Computed values

crystal & space group & system & functional & mobility of electrons at 300 K by AMSET along the second-best axis [cm²/(V s)] & share of polar phonons in the pure crystal's scattering of electrons at 300 K [%] & rate at which polar phonons scatter electrons in the pure crystal at 300 K [per ps] & mobility with 10¹⁹ electrons per cm³ at 300 K by AMSET [cm²/(V s)] & conductivity with 10¹⁹ electrons per cm³ at 300 K by AMSET [S/cm] & peak power factor with electrons at 300 K by AMSET along the best axis [μW/(cm K²)] \\
\hline
TiGeO$_4$ & Cmmm & temperature: 300, carriers: electrons, doping: 19 & r2SCAN & 84 & 99 & 26.8 & 107 & 172 & 9.2 \\